Calculated properties

| crystal | space group | method | result |
|---|---|---|---|
| RbNiScF₆ | Imma | r²SCAN+U | average volume of rubidium atoms by Bader partitioning 30.5 Å^3; average volume of nickel atoms by Bader partitioning 8.7 Å^3; average volume of scandium atoms by Bader partitioning 8.0 Å^3; average volume of fluorine atoms by Bader partitioning 15.7 Å^3 |
| BaYAgO₃ | P2₁/m | r²SCAN + SOC | energy separation of the spin-split valence bands 0.00 meV; valence-band spin-splitting strength αv 0.00 eV Å; SOC-induced conduction-band spin splitting 0.00 meV; k-linear conduction-band spin-splitting coefficient 0.00 eV Å |
| SrVSiO₅ | C2/c | r²SCAN+U | bulk modulus divided by modulus of rigidity 2.20; speed of longitudinal sound waves 7.33 km/s; transverse sound velocity 3.90 km/s; mean sound velocity vm 4.36 km/s; θD 568 K; minimum phonon thermal conductivity 1.6 W/mK |
| MgCoRuO₆ | P3̄1c | r²SCAN+U | d(log moment)/d(log volume) -0.59; bulk modulus (K) 132 GPa |
| WPd₆Au | P4/mmm | r2SCAN | B0 200 GPa |
| Rb₂KMnCl₆ | P2₁/c | r²SCAN+U+rVV10 | Mn local moment 3.77 μB |
| C20H18I2N2O6Pd | P-1 | r²SCAN+rVV10 | energy offset between the first and second valence bands 0.20 eV |
| Y₂PdAu | P2₁/m | r2SCAN | E_form -0.9 eV per atom |